Calculated properties

Task: estimate the r2SCAN+rVV10//rev-vdW-DF2 result for BH₃* + Cl* → BH₂* + HCl* on Mo(110) (remark: not checked against measurements).
Answer: ΔE_rxn (species adsorbed separately) 2.39 eV

Q: What does optB88-vdW//r2SCAN+rVV10 give for the reaction HfCl4 → HfCl3* + Cl* on bare ruthenium(0001) (1.01 nm² cell) (remark: not checked against measurements)?
A: The energy change of reaction from isolated reactants to adsorbed products is -2.32 eV.

Q: What does r2SCAN+rVV10//rev-vdW-DF2 give for CH₂CHC* + O* → CHCHC* + OH* on Ir(211) (remark: not checked against measurements)?
A: The ΔE_rxn (species adsorbed separately) is -0.44 eV.

Task: estimate the RPBE//rev-vdW-DF2 result for the splitting of adsorbed MoO₂I₂ into adsorbed MoOI₂ and one oxygen adatom on the silicon-terminated (101̄1) plane of hexagonal MoSi₂ (remark: this method puts whole depositions too far uphill).
Answer: ΔE_rxn (species adsorbed separately) -0.64 eV